Simulation summary

* Ga1 Hf2 Ni4 Zn1 (space group P-3m1): WC calculated band gap 0.00 eV
* ordered Ba0.5Sr0.5Co2P4 (space group P4/mmm), +2% isotropic strain within the (001) plane: PBEsol+DMFT calculated band gap 0.00 eV
* O3 Sc2 (space group R-3): HSEsol calculated band gap 5.87 eV [experiment: O3 Sc2 (cubic, Ia-3): band gap = 6.0 eV]
* Mn1 Sn1 Te4 Tl2 (space group I-42m): HSE06 hybrid DFT calculated band gap 1.09 eV
* CaS2C2O6Cl6 (space group R-3): HSE06+D3(BJ) calculated band gap 6.40 eV
* Cd3 Se3 Sn1 Te1 (space group Amm2): WC calculated band gap 0.00 eV
* Cd1 Se1 (space group P63/mmc), initial structure: C2/m: r2SCAN+D3(BJ) calculated band gap 0.68 eV [experiment: Cd1 Se1 (hexagonal, P63mc): band gap = 1.7 eV]
* F6 K2 Sn1 (space group Fm-3m): DFT (PBEsol) calculated band gap 5.58 eV
* C1 K1 N1 (space group Pmmn): DFT-LDA calculated band gap 4.70 eV
* ordered CaNbSn0.5Ge0.5 (space group Cmcm), uniaxial [010] strain of +1%, laterally clamped: r2SCAN+SOC calculated band gap 0.00 eV
* Au3 In1 Mg4 (space group R-3m): DFT (PBEsol) calculated band gap 0.00 eV
* brownmillerite-type Sr2In2O5, (100) biaxial strain, ε∥ = +1.6%, ε⊥ = 0: PBE0 calculated band gap 2.96 eV